Ag2CuSnTe4 in Fmm2 | PBEsol | volume: 29.9 Å³/atom
C₉H₈BrNS in P1̄, #2 | r2SCANh | computed direct band gap: 2.959 eV
As1 H4 O8 P1 Tl2 in C2, #5 | r2SCAN | mean Tl-site bond distance (CN = 8): 2.999 Å
intermetallic Ti₂Al₇ in Fmmm, #69 | r2SCAN+rVV10 | density of states within about 0.2 eV of the Fermi energy: 0.487 states/eV per atom
ZrMo₂O₈ (zirconium molybdenum oxide) in C2/m, #12, +1.6% uniaxial strain along [001], other dimensions held | RS-DDH | computed direct band gap: 4.991 eV
Na2TlFeO4 in P2/m | HSE06 | magnetic moment: 0.00 Bohr magnetons per atom
intermetallic Ti₃Ga₃Al₂ in Pmmm, #47 | LDA | enthalpy of formation: -0.49 eV per atom
NiCo2Pd in P3m1 | r2SCAN | volume: 11.9 Å³/atom